Calculated properties

| Compound | Space group | Case | Theory | Ionization potential (IP) [eV] |
|---|---|---|---|---|
| ZrSnS₄ | Cm, #8 | freestanding sheet, 1-layer-thick film | LDA | 6.7 |
| Sr2CdAs2 | Cmc21 | (100) surface, 4.4 Å film | PBEsol | 3.1 |